DFT results

Calculations on the reaction O-H* + O-Ti(C5Me5)(OMe)2* → (O)2Ti(C5Me5)(OMe)* + MeOH (later ligand exchange; following O-H* + Ti(C5Me5)(OMe)3 → O-Ti(C5Me5)(OMe)2* + MeOH; the grafted Ti is bonded to one O of the surface) on non-crystalline SiO2 bearing 4.1 surface OH groups per nm² (1.45 nm² supercell) with r²SCAN+rVV10 (remark: one patch of a glass that a learned potential made) yield a q_Hirshfeld(reacting Ti) at the TS of 0.91 e.